Simulation summary

Compound & Space group & System & Method & Remark & Energy of formation [eV] & expt. \\
\hline
Heusler LiAg2In & - & neutral V_In center, 32 atoms per supercell, pure elements as reference & PW91 & - & 1.42 & - \\
WGe2 & I4/mmm & neutral H interstitial, 27-atom cell, Ge-rich & PBE & doubtful: it includes the strain energy of another functional's geometry & 1.31 & - \\
Mg6As2BiSb & C2 & neutral Sb_As center (site 1 of 2), 30 atoms per supercell, pure elements as reference & LDA & doubtful: it includes the strain energy of another functional's geometry & 0.47 & - \\
ZnAg3 & P6_3/mmc & neutral Ag_Zn center, silver-rich, 24 atoms/cell & r2SCAN & - & 0.07 & - \\
monoclinic KO3Cl & - & neutral V_Cl center, 40 atoms per supercell, pure elements as reference & PBEsol+D3 & doubtful: it includes the strain energy of another functional's geometry & 1.37 & - \\
Sc2PBr3 & P4/mmm & neutral V_Sc center, 24 atoms per supercell, pure elements as reference & MACE-MPA-0 (machine-learned potential) & - & 3.62 & - \\
Ni3Fe & I4/mmm & neutral V_Ni center (site 1 of 2), nickel-rich, 32 atoms/cell & LAK & doubtful: it includes the strain energy of another functional's geometry & 1.19 & - \\
tungsten & Im-3m & neutral V_W center, 32 atoms per supercell, pure elements as reference & GFN1-xTB (tight binding) & - & 1.15 & W (Im-3m): vacancy formation energy 3.67 eV (quenched-in resistivity) \\
InAl4P3As2 & Cm & neutral Al_As center (site 1 of 2), 30 atoms per supercell, pure elements as reference & r2SCAN & - & 4.22 & - \\
Al4P3As & R3m & neutral Al_P center (site 1 of 3), 32 atoms per supercell, pure elements as reference & MACE-MPA-0 (machine-learned potential) & - & 3.05 & - \\
AgCuAl & Imm2 & neutral Al_Cu center, 27 atoms per supercell, pure elements as reference & PET-OMat-S (machine-learned potential) & doubtful & 0.46 & - \\
Ga2Al3As5 & Cm & neutral F interstitial, 30-atom cell, from the pure elements & rSCAN & doubtful: it includes the strain energy of another functional's geometry & -2.41 & - \\
FeB-type HfSi & Pnma & neutral Si vacancy, 32-atom cell, Hf-rich & optB88-vdW & doubtful: it includes the strain energy of another functional's geometry & 0.91 & - \\
Sn2SeS3 & P-3m1 & neutral Se_Sn center (next to 4 S and 2 Se), 36 atoms per supercell, pure elements as reference & MACE-MPA-0+D3(BJ) (machine-learned potential) & - & 2.03 & - \\
Cd2SnO4 & Fd-3m & neutral Sn vacancy, 28-atom cell, from the pure elements & r2SCAN & - & 10.26 & - \\
NbVMo2S8 & P-6m2 & neutral Nb_Mo center, 36 atoms per supercell, pure elements as reference & SevenNet-0 (machine-learned potential) & doubtful: it includes the strain energy of another functional's geometry & -0.28 & - \\
TiCoNiSi6 & P3m1 & neutral V_Si center (next to 1 Co, 3 Ni and 6 Si), 36 atoms per supercell, pure elements as reference & SevenNet-l3i5 (machine-learned potential) & - & 1.56 & - \\
GaAl3O6 & R3 & neutral V_Ga center, 40 atoms per supercell, pure elements as reference & SevenNet-0 (machine-learned potential) & - & 8.11 & - \\
Ge3C & R3m & neutral Ge-on-C antisite, 28-atom cell, Ge-rich & PBE & - & 0.33 & - \\
BiSbTe3 & Pmc2_1 & neutral V_Bi center (site 2 of 2), 40 atoms per supercell, pure elements as reference & PBE+D3(BJ) & - & 1.86 & - \\
Ba3Sr & Fm-3m & neutral V_Sr center, barium-rich, 32 atoms/cell & PBEsol & - & 1.10 & - \\
Pb3S2Se & P-3m1 & neutral O_i center, 36 atoms per supercell, pure elements as reference & r2SCAN & doubtful: it includes the strain energy of another functional's geometry & -0.22 & - \\
PbSb2O6-type strontium metaantimonate & P-31m & neutral V_Sb center, 27 atoms per supercell, pure elements as reference & PBEsol & - & 13.58 & - \\
tin carbide & P6_3mc & neutral Sn_C center (site 1 of 3), tin-rich, 48 atoms/cell & PBE & doubtful: it includes the strain energy of another functional's geometry & 5.18 & - \\
hexagonal rhenium diboride & P6_3/mmc & neutral B_Re center, rhenium-rich, 54 atoms/cell & SevenNet-0 (machine-learned potential) & - & 5.65 & - \\
M'-YTaO4 & P2/c & neutral Li interstitial, 24-atom cell, from the pure elements & RPBE & doubtful: it includes the strain energy of another functional's geometry & 1.55 & - \\
NbSeTe & P-6m2 & neutral V_Nb center (next to 6 Te), 24 atoms per supercell, pure elements as reference & MACE-MPA-0 (machine-learned potential) & doubtful: it includes the strain energy of another functional's geometry & 2.35 & - \\
In2GaAlO6 & P-6m2 & neutral Ga_In center, 30 atoms per supercell, pure elements as reference & PET-OMat-S+D3(BJ) (machine-learned potential) & - & -0.33 & - \\
TiNbRu4Al2 & R-3m & neutral Nb_Ti center, 32 atoms per supercell, pure elements as reference & MACE-MPA-0 (machine-learned potential) & - & 0.61 & - \\
In2GaAl3As6 & C2/m & neutral V_Al center (site 2 of 2), 36 atoms per supercell, pure elements as reference & PET-OMat-S (machine-learned potential) & - & 1.01 & - \\
fluorite calcium fluoride & - & neutral Ca_i center, fluorine-rich, 24 atoms/cell & PBEsol & doubtful: it includes the strain energy of another functional's geometry & 16.96 & - \\
PbSiC2 & R3m & neutral Pb-on-Si antisite, under -1% of biaxial strain in the (0001) plane (on the ordered crystal's own axes), 28-atom cell, from the pure elements & PET-OMAD-S (machine-learned potential) & - & 2.50 & - \\